Simulation summary

r²SCAN gives HfTa3O8 in Pmmm (remark: doubtful: the cells may differ in a second way, such as a distortion that only some of them made, so their differences needn't come from the stated change) a density of states N(E) averaged over approximately EF ± 0.4 eV of 0.903 states/eV per atom.
PBEsol gives SnSi3O8 in C2 (+4.5% biaxial strain in the (001) plane) (remark: doubtful: the cells may differ in a second way, such as a distortion that only some of them made, so their differences needn't come from the stated change) a lowest q = 0 optical phonon frequency ν_opt (minus sign if imaginary) of 37.37 cm-1.
MACE-MPA-0 (machine-learned potential) predicts that AuMo4GeC2 in P-6m2 has a C44 of 74.54 GPa, a Poisson's ratio (Voigt–Reuss–Hill average) of 0.337, a polycrystalline P-wave velocity of 5.125 km s⁻¹, an isotropic aggregate VS of 2.542 km s⁻¹ and a Debye characteristic temperature from elastic data of 358.5 K.
DD-r²SCANH predicts that BiInRb2Cl6 in R3 has a computed direct gap Eg,dir of 3.950 eV.
HSE12 gives Zn2BePbTe4 in P3m1 an optical reflectance for 589 nm light of 30.04 %, an index of refraction at 589 nm of 3.412, an imaginary part of the refractive index at 589 nm of 0.203, an index of refraction at 193 nm of 1.761 and an imaginary part of the refractive index at 193 nm of 2.482.
SevenNet-0 (machine-learned potential) gives FeTiSb in P6_3mc (remark: doubtful: it relaxed to a cell whose proportions differ from the given one's by over 8%) a lowest q = 0 optical phonon frequency ν_opt (minus sign if imaginary) of 74.66 cm-1.
HISS predicts that Sr6IrO in P-31m (+1.6% uniaxial strain along [0001], other dimensions held) has a computed bandgap energy of 0.0 eV.
WC gives FrLiHgTe2 in I-4m2 a mh* (harmonic average over directions) of 0.270 m_0.
r²SCAN predicts that NbRb2Br2I4 in C2/m (+1.5% strain applied along the [100] axis) has a density of states N(E) averaged over approximately EF ± 0.2 eV of 1.028 states/eV per atom.
HSE06 gives Au2Lu in Cmmm (lattice parameters set to UAu2 values) a density of states N(E) averaged over approximately EF ± 0.4 eV of 0.512 states/eV per atom.
LDA gives VTa3C4 in Pm-3m (+1.6% [001] uniaxial strain, lateral dimensions fixed) a density of states N(E) averaged over approximately EF ± 0.2 eV of 0.461 states/eV per atom.
WC gives Mn4TiSc in F-43m (spin arrangement: tetrahedral) (remark: doubtful: it includes the strain energy of another functional's geometry) a ΔE vs. the calculation with initially parallel spins of 6.292 meV per Mn atom.
DD-RSH-CAM predicts that Li3BiO4 in I-43m (on the lattice of Li3NbO4) has a computed bandgap energy of 4.4 eV.
r²SCAN gives In3Al4As4Bi3 in R3m a mean atomic volume of 29 Å^3/atom.
r²SCAN predicts that InWO4 in Cmmm (-1% strain applied along the [010] axis) has a strain energy per atom of 1.161 meV per atom and a σ_uniaxial (tensile > 0) of -2.793 GPa.
rev-vdW-DF2 gives alpha-arsenic telluride in C2/m an electron effective mass of 0.17 m_0. As measured, it has an electron mass of 0.36 m_e (300 K).